## Ru in P63/mmc, Mn-H pair (Mn on Ru's site and interstitial H), 96-site supercell, 3.30 Å apart, sharing 3 host neighbours, H beside 6 Ru
r2SCAN meta-GGA results
relaxation volume difference ΔΩ_rel (pair minus sum of isolated defects): -0.1 Å3
max. displacement of a matrix atom: 0.04 Å
Bader charge on Mn: 0.69 e
d_min(Mn-Ru): 2.64 Å
displacement of Mn from the ideal lattice site: 0.01 Å
Bader charge on H: -0.20 e

## Ir in Fm-3m, H-N pair (interstitial H and interstitial N), 108-site supercell, 4.12 Å apart, sharing no host neighbours, H beside 6 Ir, N beside 4 Ir
r2SCAN meta-GGA results
relaxation volume difference ΔΩ_rel (pair minus sum of isolated defects): 0.0 Å3
max. displacement of a matrix atom: 0.24 Å
Bader charge on H: 0.00 e
d_min(H-Ir): 1.89 Å
Bader charge on N: -0.85 e
d_min(N-Ir): 1.91 Å